wurtzite CoO(0001) with 5.7 bridging OH per nm² (a model of cobalt's native oxide) versus amorphous SiO2 with 4.1 OH per nm², initial uptake of MoCl5 after the inhibitor acetic acid (100 Pa; a layer with a one-molecule gap in each cell wherever it stays), precursor at 10 Pa | transition-state theory on r2SCAN+rVV10 (no better than guessing on published processes) (remark: this method missed its lab check on sticking probabilities; first steps on ideal surfaces, not a film's selectivity; one patch of a glass that a learned potential made; the slab has a lower form; this approach missed its lab check on selectivity; uptake on oxidised Co is rough) | log10 of the uptake rate on oxidised Co over that on SiO2 at 250 °C 6.4